First-principles data

| Compound | Space group | System | Functional | EA [eV] | lab value |
|---|---|---|---|---|---|
| rock-salt PbSe(001) | - | 15.2 Å thin film | DFT (PBE) | 3.57 | PbSe (Fm-3m): electron affinity = 4.2 eV |
| CrSiTe3 | R-3 | two-dimensional (2D) nanosheet, 1-layer | HSE06 hybrid DFT | 4.19 | - |
| Ge2STe(010) | Cm | 4.0 Å thin film | DFT (PBEsol) | 4.02 | - |
| As2Se3 | R-3m | two-dimensional (2D) nanosheet, 1-layer | DFT-LDA | 4.89 | - |
| In3P2Sb(100) | Imm2 | 8.7 Å thin film | PBE+D4 | 3.84 | - |
| VMoO5 | P4/n | two-dimensional (2D) nanosheet, 1-layer | r2SCAN+rVV10 | 5.50 | - |
| GeAsSe | - | neutral missing Ge atom (site 1 of 2) in a sheet, 24 atoms/cell | DFT (PBEsol) | 4.29 | - |
| zinc-blende SiGe(110) | - | 7.9-Å-thick slab passivated with hydrogen | optB88-vdW | 3.32 | - |
| rhombohedral Bi2Se3 | - | two-dimensional (2D) nanosheet, 2-layer stack | PBEsol+D3(BJ) | 5.19 | - |
| PbBr2 | Pnma | two-dimensional (2D) nanosheet, 1-layer | rev-vdW-DF2 | 4.41 | - |
| zinc-blende GaN(110) | F-43m | 4.9 Å thin film | DFT (PBEsol) | 4.33 | GaN (P63mc): electron affinity = 4.1 eV |
| InAlO3(11-20) | R3m | 11.5 Å thin film | DFT (PBE) | 4.86 | - |
| zinc-blende CdS | F-43m | (110) surface, 6.2 Å film | HSE06@PBE | 3.85 | CdS (P63mc): electron affinity = 4.5 eV (n-type) |
| β-Y2Si2O7(110) | - | 16.1 Å thin film | HSE06@PBE | 1.72 | - |
| tetragonal HfO2(100) | - | 5.4 Å thin film | rev-vdW-DF2 | 2.30 | HfO2 (phase not stated): electron affinity = 2.7 eV |
| Mg3SSe2 | P-3m1 | (10-10) surface, 6.6 Å film | DFT (PBEsol) | 3.45 | - |
| A-type Sc2O3(10-11) | - | 10.3 Å thin film | DFT (PBE) | 1.38 | - |
| MoTe2 | - | two-dimensional (2D) nanosheet | r2SCAN meta-GGA | 3.68 | - |
| SnSi3 | P3m1 | (11-20) surface, 8.1 Å film, hydrogen-capped | DFT (PBEsol) | 3.31 | - |
| SnO2(0001) | P3_121 | 8.3 Å thin film | r2SCAN meta-GGA | 5.47 | SnO2 (P42/mnm): electron affinity = 4.8 eV |
| Cd2Hg3Se2Te3 | Cm | (010) surface, 9.2 Å film | HSEsol | 4.24 | - |
| GaAlN2(11-20) | P3m1 | 4.7 Å thin film | DFT (PBEsol) | 3.90 | - |
| BiSbS3 | P2_1/m | two-dimensional (2D) nanosheet, 1-layer | HSE06@PBE | 4.92 | - |
| HfSnS4 | I41/a | (110) surface, 4.4 Å film | WC | 4.60 | - |